Simulation summary

formula, space group, method, remark, net magnetic moment [μB/atom]
Ta₂W₂Co, I4/mmm, DFT (PBEsol), not the ground state, 0.13